compound & case & theory & remark & distance between the nickel solute and its closest aluminum neighbor [Å] & distance between the nickel solute and its closest ruthenium neighbor [Å] & atoms-in-molecules (AIM) charge of the Ni solute atom [e] & atomic volume of the Ni solute (Voronoi) [Å³] \\
\hline
Σ3 (112)[1-10] symmetric tilt CSL boundary in CsCl-type RuAl with Al substituted by Ni & lowest-energy site, one solute atom per 0.87 nm² & r²SCAN & a lower, rearranged form isn't counted; the host has moments that may be an artifact & 2.52 & 2.53 & -0.16 & 13.2 \\